Crystal  Space group  Case  Method  E_vac − E_VBM [eV]
(001)-oriented aluminum orthoniobate surface  P2/c, monoclinic  9.7 Å thick  HSE03  7.67